Q: What does r²SCAN give for CNbTa (space group P3m1) (+3% equibiaxial strain in (10-10))?
A: The strain-induced change in total energy is 34.73 meV per atom and the mean biaxial stress (tension positive) is 12.40 GPa.

Q: What does LDA give for InAl2N3 (space group P3m1) (-4.5% biaxial strain in the (0001) plane)?
A: The strain-induced change in total energy is 62.54 meV per atom and the mean biaxial stress (tension positive) is -20.24 GPa.

Q: What does MACE-MPA-0 (machine-learned potential) give for FeNi2B3 (space group C2/m) (+0.75% shear strain between [100] and [010])?
A: The strain-induced change in total energy is 0.186 meV per atom and the shear stress is 1.007 GPa.

Task: estimate the GFN1-xTB (tight binding) result for ZrSi2N4 (space group R3m) (+3.6% biaxial strain in the (0001) plane).
Answer: strain-induced change in total energy 22.77 meV per atom and mean biaxial stress (tension positive) 9.721 GPa